amorphous Al81Sr19 oxide was studied in r2SCAN with HSE06's shift (remark: a learned potential made the glass), where its theoretical E$_{g}$ (Tauc) equals 5.46 eV and its refractive index n at λ = 633 nm equals 1.665.
Al$_{0.72}$Ta$_{0.28}$O$_{1.78}$ glass was studied in DFT (r2SCAN) (remark: a learned potential made the glass), where its low-frequency dielectric constant equals 10.7.
Within DFT (r2SCAN), amorphous Si31Se50Te19 (remark: a learned potential made the glass) is found to have a low-frequency dielectric constant of 7.15.
Ge$_{7}$Se$_{16}$Te$_{77}$ glass was studied in r2SCAN+rVV10 (remark: a learned potential made the glass), where its density (d) equals 5.427 g cm⁻³, its Young's modulus E equals 17.9 GPa, its CN_avg equals 2.29, its mean bond length ⟨d⟩ equals 2.713 Å and its energy of formation equals 0.0710 eV atom⁻¹.
Hf$_{0.79}$Al$_{0.12}$Si$_{0.09}$O$_{1.94}$ glass was studied in DFT (r2SCAN) (remark: a learned potential made the glass), where its low-frequency dielectric constant equals 16.6.
Within r2SCAN+rVV10, In$_{0.78}$Mg$_{0.22}$O$_{1.39}$ glass (remark: a learned potential made the glass) is found to have a density (d) of 6.234 g cm⁻³, a Young's modulus E of 108 GPa, an avg. CN of cations of 5.35, a mean bond length ⟨d⟩ of 2.128 Å and an energy of formation of -1.97 eV atom⁻¹.
Si$_{0.5}$Ge$_{0.29}$Mg$_{0.21}$O$_{1.79}$ glass was studied in DFT (r2SCAN) (remark: a learned potential made the glass), where its low-frequency dielectric constant equals 5.62.
Zn$_{0.29}$Hf$_{0.27}$In$_{0.24}$Ga$_{0.2}$O$_{1.49}$ glass was studied in DFT (r2SCAN) (remark: a learned potential made the glass), where its low-frequency dielectric constant equals 15.1.
Within r2SCAN with HSE06's shift, Si$_{0.66}$Mg$_{0.19}$La$_{0.15}$O$_{1.735}$ glass (remark: a learned potential made the glass) is found to have a refractive index n at λ = 633 nm of 1.622.
Ge$_{0.5}$Si$_{0.27}$La$_{0.23}$O$_{1.885}$ glass was studied in r2SCAN+rVV10 (remark: a learned potential made the glass), where its density (d) equals 4.229 g cm⁻³, its Young's modulus E equals 64.2 GPa, its avg. CN of cations equals 4.86, its mean bond length ⟨d⟩ equals 1.992 Å and its energy of formation equals -2.52 eV atom⁻¹.
Within DFT (r2SCAN), amorphous Si62Na23La15 oxide (remark: a learned potential made the glass) is found to have a low-frequency dielectric constant of 7.18.
Sn$_{0.57}$Zn$_{0.25}$In$_{0.18}$O$_{1.66}$ glass was studied in r2SCAN+rVV10 (remark: a learned potential made the glass), where its density (d) equals 6.477 g cm⁻³, its Young's modulus E equals 119 GPa, its avg. CN of cations equals 5.54, its mean bond length ⟨d⟩ equals 2.076 Å and its energy of formation equals -1.73 eV atom⁻¹.